Simulation summary

We ran PBEsol on Ru2AlNi (Pmm2) and found that its D(E) averaged from about 0.2 eV below to about 0.2 eV above EF is 0.653 states/eV per atom, its average vF is 3.313 10⁵ m/s, its isotropic shear modulus μ (Hill approximation) is 103.2 GPa, its Hill-averaged Young's modulus is 270.7 GPa, its direction-averaged ωp is 4.333 eV and its ρ0λ averaged over transport directions is 11.01 10⁻¹⁶ Ω m².
When CaScCu₂Si₂ (P3̄m1) is calculated with LAK, the D(E) averaged from about 0.2 eV below to about 0.2 eV above EF is 0.407 states/eV per atom.
We ran HSE06 on MgLuScIn (F-43m) and found that its D(E) averaged from about 0.2 eV below to about 0.2 eV above EF is 0.541 states/eV per atom, its average vF is 4.328 10⁵ m/s, its isotropic shear modulus μ (Hill approximation) is 32.67 GPa, its Hill-averaged Young's modulus is 83.20 GPa, its C11 is 74.64 GPa and its C12 is 54.50 GPa.
When MgHf4InN2 (P-6m2) is calculated with r²SCAN+SOC, the D(E) averaged from about 0.2 eV below to about 0.2 eV above EF is 0.397 states/eV per atom.
We ran AM05 on Pd4Se (P-421c) (+2.4% uniaxial strain along [001]) and found that its D(E) averaged from about 0.2 eV below to about 0.2 eV above EF is 0.455 states/eV per atom, its ΔE vs. the undeformed cell is 2.247 meV per atom and its σ (uniaxial, tension positive) is 1.861 GPa.
When NbNi₂ (Cmcm) (+1.6% biaxial strain parallel to (001)) is calculated with PBEsol, the D(E) averaged from about 0.2 eV below to about 0.2 eV above EF is 0.950 states/eV per atom and the mean in-plane normal stress in the tension-positive convention is 3.698 GPa.
When Pt2Mo-type VNi₂ is calculated with LDA, the D(E) averaged from about 0.2 eV below to about 0.2 eV above EF is 0.821 states/eV per atom and the average vF is 3.663 10⁵ m/s.
When Ga2NSb (Pmc21) (-2.4% uniaxial strain along [100]) is calculated with r²SCAN+SOC, the D(E) averaged from about 0.2 eV below to about 0.2 eV above EF is 0.199 states/eV per atom.
When CaPd₂Ga₃ (P6/mmm) is calculated with BEEF-vdW, the D(E) averaged from about 0.2 eV below to about 0.2 eV above EF is 0.492 states/eV per atom.
We ran r²SCAN+rVV10 on LaCoP (I4₁md) (keeping the LaRhP lattice) and found that its D(E) averaged from about 0.2 eV below to about 0.2 eV above EF is 0.336 states/eV per atom, its spin polarisation near the Fermi level is -25.74 % and its largest single-site spin moment (m_max) is 1.473 Bohr magnetons.
We ran LDA on CoNi₂Si₆ (P3̄m1) and found that its D(E) averaged from about 0.2 eV below to about 0.2 eV above EF is 0.181 states/eV per atom.
When BaSrPtBr (P21/m) is calculated with HSEsol, the D(E) averaged from about 0.2 eV below to about 0.2 eV above EF is 0.306 states/eV per atom, the isotropic shear modulus μ (Hill approximation) is 14.17 GPa, the Hill-averaged Young's modulus is 37.18 GPa, the ν (Hill average) is 0.312, the polycrystalline longitudinal sound velocity is 2.808 km/s and the vt (polycrystal) is 1.468 km/s.
We ran LDA on ZrAuIn (P6₃mc) and found that its D(E) averaged from about 0.2 eV below to about 0.2 eV above EF is 0.318 states/eV per atom.
We ran r2SCAN on Ru5Ga (Cmmm) (on the lattice of Fe5Ga) and found that its D(E) averaged from about 0.2 eV below to about 0.2 eV above EF is 0.957 states/eV per atom.
When LaHf₂Ni (P4/mmm) is calculated with PBEsol, the D(E) averaged from about 0.2 eV below to about 0.2 eV above EF is 1.074 states/eV per atom, the isotropic shear modulus μ (Hill approximation) is 38.13 GPa, the Hill-averaged Young's modulus is 99.35 GPa, the C11 is 148.1 GPa, the C12 is 66.52 GPa and the C13 is 57.90 GPa.
When LiTi₂Ir₃ (P4/mmm) is calculated with LAK, the D(E) averaged from about 0.2 eV below to about 0.2 eV above EF is 0.307 states/eV per atom.
We ran HSE12s on Co₃Ag₂Ni₃ (P3m1) (remark: doubtful: the cell isn't fully relaxed) and found that its D(E) averaged from about 0.2 eV below to about 0.2 eV above EF is 0.312 states/eV per atom, its spin polarisation near the Fermi level is -27.17 % and its largest single-site spin moment (m_max) is 2.511 Bohr magnetons.
We ran r²SCAN+D3(BJ) on Au₂AgIn (P4/mmm) and found that its D(E) averaged from about 0.2 eV below to about 0.2 eV above EF is 0.307 states/eV per atom and its average vF is 11.30 10⁵ m/s.
When Zr₃S₄Te₂ (P3̄m1) (P = 6 GPa) is calculated with HSE06, the D(E) averaged from about 0.2 eV below to about 0.2 eV above EF is 0.181 states/eV per atom.
We ran LDA on TiAgZnAl (Pmmm) and found that its D(E) averaged from about 0.2 eV below to about 0.2 eV above EF is 0.638 states/eV per atom and its average vF is 3.983 10⁵ m/s.
We ran r²SCAN+rVV10 on ZrTiZn₄ (F4̄3m) and found that its D(E) averaged from about 0.2 eV below to about 0.2 eV above EF is 0.383 states/eV per atom, its spin polarisation near the Fermi level is 11.76 % and its largest single-site spin moment (m_max) is 1.500 Bohr magnetons.
We ran AM05 on ScPtCd (I4mm) (keeping the ScPtAu lattice) and found that its D(E) averaged from about 0.2 eV below to about 0.2 eV above EF is 0.321 states/eV per atom and its average vF is 5.376 10⁵ m/s.
We ran r2SCAN on Ta8Al (I4/mmm) (+0.5% biaxial strain in the (001) plane) and found that its D(E) averaged from about 0.2 eV below to about 0.2 eV above EF is 0.976 states/eV per atom, its ΔE vs. the undeformed cell is 0.690 meV per atom and its mean in-plane normal stress in the tension-positive convention is 0.968 GPa.
When TiCu3 (P4/mmm) is calculated with BEEF-vdW, the D(E) averaged from about 0.2 eV below to about 0.2 eV above EF is 0.760 states/eV per atom, the average vF is 4.016 10⁵ m/s, the isotropic shear modulus μ (Hill approximation) is 34.85 GPa, the Hill-averaged Young's modulus is 95.01 GPa, the C11 is 135.6 GPa and the C12 is 95.94 GPa.